Computed values

NiCu4Al5(010) in No. 8, t_film = 4.1 Å; DFT (PBE); E_surf: 1.3 J/m2
SnSeS(110) in No. 74, t_film = 8.1 Å; DFT (r2SCAN); E_surf: 0.3 J/m2
AuAg(10-10) in No. 166, t_film = 6.8 Å; revPBE (remark: doubtful: it includes the strain energy of another functional's geometry); E_surf: 0.7 J/m2
alpha-CdSO4(100), t_film = 9.8 Å; SevenNet-0 (machine-learned potential); E_surf: 0.3 J/m2